First-principles data

According to PBEsol, the (110) facet of AsPu (#225) (t_film = 12.2 Å) has a magnetic moment per atom of 2.50 μB per atom.
According to mBJ, Ba2NiF6 (P-3m1) has a magnetic moment per atom of 0.22 μB per atom.
At the r2SCAN level, FeK4O12OsRu2 (#160) (remark: doubtful) shows a magnetic moment per atom of 0.46 μB per atom.
According to WC, the (110) surface of MnAu2Zn (Fm-3m) (4.4 Å film) has a magnetic moment per atom of 1.12 μB per atom.
At the r2SCAN level, the (11-20) surface of BaRuPtO6 (P312) (10.5 Å film) shows a magnetic moment per atom of 0.11 μB per atom.
At the HSE06 level, the (110) surface of Gd2AgZn (P4/mmm) (10.1 Å film) shows a magnetic moment per atom of 3.84 μB per atom.
According to r²SCAN+rVV10, the (100) facet of Al2MnO8W (#65) (t_film = 9.3 Å) (remark: doubtful: the cell isn't fully relaxed) has a magnetic moment per atom of 0.25 μB per atom.
According to B3PW91, CrIn2O6Sc (#146) has a magnetic moment per atom of 0.30 μB per atom.
According to HISS, F6GaInMn (#149) has a magnetic moment per atom of 0.56 μB per atom.
At the r²SCAN+rVV10 level, the (101) facet of AgAu4Mn (#123) (t_film = 12.5 Å) (remark: not the ground state) shows a magnetic moment per atom of 0.76 μB per atom.
At the PBEsol level, EuCuOSe (P4/nmm) shows a magnetic moment per atom of 1.53 μB per atom.
According to r2SCAN, HfCoNiIn (F-43m) has a magnetic moment per atom of 0.49 μB per atom.
According to r2SCAN, the (001) facet of Cd2CuO8P2 (#2) (t_film = 19.5 Å) has a magnetic moment per atom of 0.08 μB per atom.
According to PBEsol, Ba2CoCu2O2SSe (#65) has a magnetic moment per atom of 0.22 μB per atom.
According to LDA, the (110) facet of GaMnRh2 (#225) (t_film = 8.4 Å) has a magnetic moment per atom of 1.03 μB per atom.
According to LDA, the (110) facet of CrGaIrRu (#216) (t_film = 8.4 Å) (remark: not the ground state) has a magnetic moment per atom of 0.45 μB per atom.